Computed values

According to DFT (r2SCAN), H at an interstitial site (H_i) in AcAl2LaO6 (space group Fm-3m) has an E_b of one added H atom of -3.64 eV, a V(host + one H atom) − V(host) of 5.0 Å³ and a Δμ_tot of the cell upon incorporation of a single H atom of 0.96 Bohr magnetons.
According to DFT (r2SCAN), H at an interstitial site (H_i) in InPtTm (space group P-62m) (remark: 4f moments left out) has an E_b of one added H atom of 0.26 eV, a V(host + one H atom) − V(host) of 3.9 Å³ and a Δμ_tot of the cell upon incorporation of a single H atom of 0.00 Bohr magnetons.
According to DFT (r2SCAN), H at an interstitial site (H_i) in BPd6 (space group C2/c) has an E_b of one added H atom of 0.16 eV, a V(host + one H atom) − V(host) of 3.7 Å³ and a Δμ_tot of the cell upon incorporation of a single H atom of 0.00 Bohr magnetons.
At the DFT (r2SCAN) level, interstitial H in Gd2Mg2Ni2Cd (space group Cmmm) shows an E_b of one added H atom of 0.41 eV, a V(host + one H atom) − V(host) of 2.9 Å³ and a Δμ_tot of the cell upon incorporation of a single H atom of 0.10 Bohr magnetons.
At the DFT (r2SCAN) level, H at an interstitial site (H_i) in B2CRh2Y (space group I4/mmm) shows an E_b of one added H atom of -0.42 eV, a V(host + one H atom) − V(host) of 2.3 Å³ and a Δμ_tot of the cell upon incorporation of a single H atom of 0.00 Bohr magnetons.
According to DFT (r2SCAN), H at an interstitial site (H_i) in beta-MoSi2 (space group P6222) has an E_b of one added H atom of -2.09 eV, a V(host + one H atom) − V(host) of 3.9 Å³ and a Δμ_tot of the cell upon incorporation of a single H atom of 0.00 Bohr magnetons.
According to DFT (r2SCAN), H at an interstitial site (H_i) in AcAl2 (space group P4/nmm) has an E_b of one added H atom of 0.91 eV, a V(host + one H atom) − V(host) of -0.1 Å³ and a Δμ_tot of the cell upon incorporation of a single H atom of -1.07 Bohr magnetons.
According to DFT (r2SCAN), interstitial H in Nd3Lu4Mg13 (space group P4/mmm) (remark: 4f moments left out) has an E_b of one added H atom of 0.51 eV, a V(host + one H atom) − V(host) of -0.8 Å³ and a Δμ_tot of the cell upon incorporation of a single H atom of 0.00 Bohr magnetons.